Computed values

Formula	Symmetry	Functional	Density of states within about 0.2 eV of the Fermi level [states/eV per atom]	Mean Fermi velocity [10⁵ m/s]
In2LiRu	No. 225	LDA	0.477	6.633